formula  functional  remark  log10 of the forward rate constant in s⁻¹ (200 °C)  log10 of the forward rate constant in s⁻¹ (300 °C)  log10 of the forward rate constant in s⁻¹ (400 °C)  log10 of the backward rate constant in s⁻¹ (300 °C, per site at unit coverages)  log10 of the reaction probability per collision from the gas (300 °C)
the reaction AlH2Cl* → AlH2* + Cl* on Ru(0001)  harmonic transition-state theory on RPBE//rev-vdW-DF2  the saddle is mainly another motion than the bond's breaking  2.5  4.2  5.4  10.0  0.0
CH2CO* → CH2C* + O* on Mo(321)  harmonic transition-state theory on rev-vdW-DF2  this method missed its lab check on barriers  9.9  10.5  10.9  -3.9  0.0